With HSE06, we obtain for tetragonal Bi5Co5Nb4 (space group I-4) a calculated direct gap E_g^dir of 1.61 eV, a bandgap calculated with spin–orbit coupling (SOC) of 1.27 eV and a calculated direct band gap with SOC of 1.59 eV. With HSE06, we obtain for rhombohedral DyO6Sm3 (space group R-3) (remark: 4f levels left out) a calculated direct gap E_g^dir of 5.48 eV. Calculations on monoclinic Cl4KTl2 (space group C2/m) with HSE06 yield a calculated direct gap E_g^dir of 2.55 eV, a bandgap calculated with spin–orbit coupling (SOC) of 2.41 eV and a calculated direct band gap with SOC of 2.56 eV. With HSE06, we obtain for monoclinic Ba3CoO4 (space group C2/c) a calculated direct gap E_g^dir of 3.49 eV. With GW (G0W0@r²SCAN), we obtain for monoclinic selenium monosulfide (SeS) (space group C2) a calculated direct gap E_g^dir of 2.78 eV, a Z(VBM) of 0.74, a Z(CBM) of 0.75, a bandgap calculated with spin–orbit coupling (SOC) of 2.64 eV and a calculated direct band gap with SOC of 2.73 eV. Calculations on trigonal AgAlBaF6 (space group P312) with HSE06 yield a calculated direct gap E_g^dir of 5.10 eV, a bandgap calculated with spin–orbit coupling (SOC) of 4.97 eV and a calculated direct band gap with SOC of 4.99 eV. With HSE06, we obtain for TlCu2PdCl8 (space group P-1) a calculated direct gap E_g^dir of 0.90 eV and a bandgap calculated with spin–orbit coupling (SOC) of 0.88 eV. Calculations on Ca2InIrO6 (space group P21/c) with HSE06 yield a calculated direct gap E_g^dir of 1.42 eV.